DFT results

Sb-doped 3C-SiC (F-43m, 4.5×10²⁰ cm⁻³, 0.926% of C sites substituted), periodic dopants in the neutral charge state, lattice vectors of the r2SCAN-relaxed undoped host, spin-orbit effects omitted
functional: TASK on r2SCAN geometries
remark: not checked against measurements
calculated intrinsic band gap of the host material: 1.990 eV